We ran PET-OMAD-S (machine-learned potential) on CaAuAs (No. 109) and found that its modulus of rigidity (Hill average) is 22.00 GPa, its VRH Young's modulus is 59.70 GPa, its relative energy vs. the P63mc polymorph is 60.42 meV atom⁻¹, its ν_VRH is 0.357, its aggregate compressional wave velocity VP is 3.587 km s⁻¹ and its aggregate shear-wave velocity VS is 1.694 km s⁻¹.
When NaLiAg₂HfS₄ (No. 111) (+2% biaxial (001) strain at constant perpendicular cell length) is calculated with DFT-r2SCAN (remark: without LO-TO splitting), the top zone-centre optical mode is 428 cm-1.
When K₂ZrF₆ (No. 162) is calculated with DFT-PBEsol, the modulus of rigidity (Hill average) is 13.57 GPa, the VRH Young's modulus is 35.59 GPa, the c11 is 48.38 GPa, the c12 is 23.55 GPa and the c13 is 24.80 GPa.
We ran DFT-PBEsol on RbNaLi₂S₂ (No. 99) and found that its V/N is 21.3 A^3/atom.